{"formula": "magnesium zirconate", "sg": "R3c", "xc": "r²SCAN, static, by perturbation theory", "powder-averaged static d [pm/V]": 3.54, "largest static d for like polarisations [pm/V]": 7.91}
{"formula": "KMn2PSe", "sg": "Cmcm", "xc": "r²SCAN+rVV10", "volume [Å³ per atom]": 22.6}